Simulation summary

clean silicon (001) surface with a 2×1 reconstruction, reaction BH3(g) → BH2* + H* (dissociative adsorption; BH2 goes to the Ge atom and H to the Si atom) at neighbouring atoms of two dimers in one row (bare Si and bare Ge), 2.36 nm² cell | r2SCAN+rVV10 | d(B-Ge) of the new bond, product 2.00 Å | d(H-Si) of the new bond, product 1.49 Å